formula	symmetry	theory	remark	result
bilayer with W0.25Mo0.75Te2 on top of WSeS	-	HSE06 with r2SCAN's spin-orbit shift	-	calculated band gap of WSeS 1.90 eV; calculated band gap of W0.25Mo0.75Te2 1.33 eV
P-3m1 ThCu2P2 (0001) covered by Pm-3m TmTl (111)	-	r2SCAN+rVV10	-	shortest film–substrate distance 2.63 angstrom; interface dipole barrier -1.20 eV
Fm-3m NaH (100)/Fd-3m Si (100)	-	r2SCAN+rVV10 with HSE06 band edges	-	barrier height for holes going from NaH to Si -1.39 eV; barrier height for electrons going from Si to NaH 2.39 eV
GaSb/In0.8125Al0.0625Ga0.125As heterostructure grown on GaSb(001)	-	HSE06 + SOC	-	barrier height for electrons going from GaSb to In0.8125Al0.0625Ga0.125As -0.811 eV; barrier height for holes going from GaSb to In0.8125Al0.0625Ga0.125As 0.540 eV; calculated band gap of GaSb 0.589 eV; calculated band gap of In0.8125Al0.0625Ga0.125As 0.319 eV
Cd2SeTe (110)–Ti interface	-	r²SCAN	-	interface energy E_int -0.138 J/m^2
Y0.5Bi0.5ScO3/AgNbO3 on SrTiO3(001)	-	a dielectric-dependent hybrid + SOC	this method failed a lab check: barrier for electrons	barrier height for electrons going from Y0.5Bi0.5ScO3 to AgNbO3 -2.16 eV
I-42d CuGaS2 (101) covered by Pnnm OsP2 (001)	-	r2SCAN+rVV10	-	work per unit area to separate the interface into two free surfaces 1.61 J/m^2; shortest film–substrate distance 2.25 angstrom; interface dipole barrier 0.291 eV
trigonal BaSb2O6	P-31m	r²SCAN	-	shear modulus μ 44 GPa; Young's modulus 114 GPa
I4_1/amd TiO2 (112)/Pnma CaSnO3 (010)	-	r2SCAN+rVV10 with HSE06 band edges	-	barrier height for holes going from TiO2 to CaSnO3 0.248 eV; barrier height for electrons going from CaSnO3 to TiO2 -0.368 eV
tetragonal Sc4PdPt2	I4/mmm	r²SCAN	-	V/N 19 Å³/atom
Pm-3n Nb3Sn (100) covered by Fm-3m Al (100), fit 2	-	r2SCAN+rVV10	-	work per unit area to separate the interface into two free surfaces 3.53 J/m^2; shortest film–substrate distance 2.62 angstrom; contact potential 0.591 eV
bilayer with MgBr2 on top of CdPSe3	-	r2SCAN+rVV10	-	adhesion energy 10.2 meV/Å²; vdW gap width 3.66 angstrom; interfacial dipole step ΔV -0.0497 eV
Pm-3m CsHgF3 (100) covered by P4/nmm LaOCl (001)	-	r2SCAN+rVV10	-	work per unit area to separate the interface into two free surfaces 0.468 J/m^2; shortest film–substrate distance 2.45 angstrom; interface dipole barrier 2.04 eV
monolayer GaTe on Cu3Au(111)	-	r2SCAN+rVV10	-	unrelaxed separation energy per unit area 0.739 J/m^2; height of the monolayer above the substrate surface 2.60 angstrom; work function Φ of the contact 4.87 eV; shift of the vacuum level caused by the 2D overlayer -0.778 eV
I4_1/a CaWO4 (001) covered by P6_3/mmc Re (10-11), fit 2	-	r2SCAN+rVV10	-	shortest film–substrate distance 2.01 angstrom; interface dipole barrier 1.10 eV
P6_3/mmc TaS2 (0001) covered by P6_3/mmc Zr (0001), fit 2	-	r2SCAN+rVV10	-	work per unit area to separate the interface into two free surfaces 3.13 J/m^2; shortest film–substrate distance 2.51 angstrom; contact potential -1.79 eV
Fm-3m Al(111) on P63/mcm Ti5Si3(0001)	-	r2SCAN+rVV10	-	work per unit area to separate the interface into two free surfaces 2.96 J/m^2; shortest film–substrate distance 2.52 angstrom; contact potential 0.869 eV
CoRh on amorphous Al2O3	-	r²SCAN	a learned potential made the glass	electrode work function (WF) after interface cleavage 4.72 eV; unrelaxed interfacial separation energy per unit area 1.63 J/m^2
Im-3m Ta (110) covered by Pm-3m LiTl (110)	-	r2SCAN+rVV10	-	work per unit area to separate the interface into two free surfaces 2.31 J/m^2; shortest film–substrate distance 2.86 angstrom; contact potential -1.31 eV
Al0.3125Ga0.6875N/GaN on GaN(10−10)	-	HSE06 + SOC	this method failed a lab check: barrier for holes	barrier height for holes going from Al0.3125Ga0.6875N to GaN -0.173 eV
P-4m2 Ga2AsP(100) [zincblende (110)] on P42/mnm SnO2(110)	-	r2SCAN+rVV10 with HSE06 band edges	-	barrier height for holes going from Ga2AsP to SnO2 2.74 eV; barrier height for electrons going from SnO2 to Ga2AsP 1.64 eV
monolayer WSSe (Se side down) on a Pb (111) electrode	-	r2SCAN+rVV10 with HSE06 band edges	this method failed a lab check: a barrier's change between two contacts, against spectra	n-type barrier height 0.748 eV; p-type barrier height 1.18 eV
Pnma Sb2S3 (100) covered by P6_3/mmc Zr (0001)	-	r2SCAN+rVV10	this method failed a lab check: work of separation	work per unit area to separate the interface into two free surfaces 3.71 J/m^2
Fm-3m YSe(100) on R-3m MgCN2(01-12)	-	r2SCAN+rVV10	-	shortest film–substrate distance 2.54 angstrom; interface dipole barrier 0.441 eV